First-principles data

| crystal | symmetry | functional | heat of formation [eV per atom] |
|---|---|---|---|
| ordered Hf0.25Ti0.75Si | Pmc21 | DFT-LDA | -0.85 |
| GaIn2Sb3 | Imm2 | DFT-LDA | -0.12 |